First-principles data

A neutral missing niobium atom in BaTi2Nb2O6 in P4/mmm, No. 123 (33-atom cell, from the pure elements) was studied in r²SCAN+D3(BJ), where its formation energy equals 2.63 eV. Within r²SCAN, neutral antisite yttrium on the lanthanum sublattice in LaY3As4 in Cmmm, No. 65 (32-atom cell, from the pure elements) is found to have a formation energy of -0.06 eV. Within MACE-MPA-0 (machine-learned potential), neutral antisite cobalt on the nickel sublattice (site 5 of 5) in Co3Ni5 in Pmm2, No. 25 (32-atom cell, Co-rich) is found to have a formation energy of -0.02 eV. Within optB88-vdW, a neutral Mg vacancy (4-fold site) in Mg5Ga4Al4 in P-1 (26-atom cell, from the pure elements) (remark: doubtful: it includes the strain energy of another functional's geometry) is found to have a formation energy of 1.01 eV. A neutral missing palladium atom in YPd2Al3 in P6/mmm, No. 191 (54-atom cell, from the pure elements) was studied in optB88-vdW (remark: doubtful: it includes the strain energy of another functional's geometry), where its formation energy equals 2.12 eV. Within GGA-PBEsol, neutral antisite zinc on the gold sublattice (15-fold site) in CaAu6Zn6 in P6/mmm, No. 191 (39-atom cell, from the pure elements) is found to have a formation energy of 0.07 eV. Within r²SCAN, a neutral missing indium atom (next to 4 As) in In4NAs3 in P-4m2, No. 115 (32-atom cell, from the pure elements) (remark: doubtful) is found to have a formation energy of 3.35 eV. Within rVV10, neutral antisite tellurium on the selenium sublattice (6-fold site) in Sb6Se2Te7 in Cm, No. 8 (45-atom cell, from the pure elements) is found to have a formation energy of 0.34 eV. Within BEEF-vdW, a neutral Au vacancy in Pd2AuSn in P4/mmm (32-atom cell, from the pure elements) (remark: doubtful: it includes the strain energy of another functional's geometry) is found to have a formation energy of 0.17 eV. Within MACE-MPA-0 (machine-learned potential), a neutral missing strontium atom in Sr3Nb4O12 in Im-3, No. 204 (38-atom cell, from the pure elements) is found to have a formation energy of 3.01 eV. Within GGA-PBEsol, a neutral Pd-on-V antisite in VPd5Au2 in I4/mmm (32-atom cell, from the pure elements) (remark: doubtful: it relaxed to a cell whose proportions differ from the given one's by over 8%) is found to have a formation energy of 0.82 eV. A neutral Ni vacancy (site 2 of 3) in YHf2Ni9 in C2/m (36-atom cell, from the pure elements) was studied in PET-OMat-S (machine-learned potential), where its formation energy equals 1.00 eV. Within PET-OMat-S (machine-learned potential), a neutral Te vacancy (5-fold site) in Sn2GeTe4 in P-1 (35-atom cell, from the pure elements) is found to have a formation energy of 0.46 eV. Neutral antisite aluminum on the nickel sublattice in NbMoNi2Al4 in P-4m2, No. 115 (32-atom cell, from the pure elements) was studied in r²SCAN, where its formation energy equals -0.86 eV. Neutral antisite bromine on the tin sublattice in Na2MnSnBr6 in R3, No. 146 (40-atom cell, from the pure elements) was studied in SevenNet-l3i5 (machine-learned potential), where its formation energy equals 2.07 eV. A neutral missing platinum atom in MoPt2 in Cmcm, No. 63 (36-atom cell, Pt-rich) was studied in GGA-PBEsol, where its formation energy equals 2.49 eV. Neutral antisite thallium on the potassium sublattice in K2TlCl3 in Immm, No. 71 (30-atom cell, from the pure elements) was studied in GGA-PBEsol, where its formation energy equals 2.06 eV. Neutral antisite arsenic on the silicon sublattice in Nb5SiAs2 in C2/c, No. 15 (32-atom cell, from the pure elements) was studied in GGA-PBEsol (remark: doubtful: it relaxed to a cell whose proportions differ from the given one's by over 8%), where its formation energy equals 0.83 eV. A neutral missing chromium atom (8-fold site) in Cr3Al4 in I4/mmm, No. 139 (35-atom cell, Cr-rich) was studied in r²SCAN, where its formation energy equals 1.35 eV. Neutral interstitial silicon in SnSi3C2Ge2 in Fmm2, No. 42 (32-atom cell, from the pure elements) was studied in GGA-PBEsol, where its formation energy equals 1.84 eV. Within r²SCAN, a neutral missing magnesium atom (site 2 of 3) in Ba2Mg4GaSn3 in P-4m2, No. 115 (30-atom cell, from the pure elements) (remark: doubtful: the cell's symmetry or starting geometry may have kept it from a lower structure) is found to have a formation energy of 2.07 eV. Neutral antisite germanium on the niobium sublattice in NbPtGe in P-6m2, No. 187 (36-atom cell, from the pure elements) was studied in r²SCAN, where its formation energy equals 1.86 eV. Within optPBE-vdW, a neutral missing germanium atom (site 1 of 7) in Ge7C in Imm2, No. 44 (32-atom cell, Ge-rich) (remark: doubtful: it includes the strain energy of another functional's geometry) is found to have a formation energy of 1.23 eV. Within SevenNet-l3i5 (machine-learned potential), a neutral missing ruthenium atom in a sheet of RuTlOCl4 (28-atom cell, from the pure elements) is found to have a formation energy of 5.10 eV. Within vdW-DF, a neutral missing hydrogen atom (site 3 of 3) in BaH4O3 in Pmc2_1, No. 26 (32-atom cell, from the pure elements) (remark: doubtful: it includes the strain energy of another functional's geometry) is found to have a formation energy of 2.66 eV. A neutral As vacancy (site 2 of 3) in InGa7As3Sb5 in Pm (32-atom cell, from the pure elements) was studied in r²SCAN, where its formation energy equals 2.63 eV. Within r²SCAN+D4, neutral antisite silicon on the bismuth sublattice in a sheet of SiBiTe3 (30-atom cell, from the pure elements) is found to have a formation energy of 1.53 eV. A neutral missing sulfur atom (site 1 of 3) in Ba3Nb2S7 in I4/mmm, No. 139 (24-atom cell, from the pure elements) was studied in MACE-MPA-0 (machine-learned potential), where its formation energy equals 1.82 eV. Within r²SCAN+SOC, neutral antisite sodium on the thallium sublattice (next to 5 K, 1 Na and 6 Tl) in K8Na3Tl13 in R-3m, No. 166 (24-atom cell, from the pure elements) (remark: doubtful: it includes the strain energy of another functional's geometry) is found to have a formation energy of 0.69 eV. A neutral missing tin atom in La2Y2Sn2O in I4/mmm, No. 139 (35-atom cell, from the pure elements) was studied in SevenNet-l3i5 (machine-learned potential), where its formation energy equals 2.30 eV. A neutral Mn vacancy in Rb2MnF5 in P4/mmm (32-atom cell, from the pure elements) was studied in GGA-PBEsol, where its formation energy equals 6.60 eV. Within GGA-PBEsol, neutral antisite gallium on the silicon sublattice (4-fold site) in Ba2GaAl4Si3 in P-4m2, No. 115 (40-atom cell, from the pure elements) is found to have a formation energy of -0.32 eV.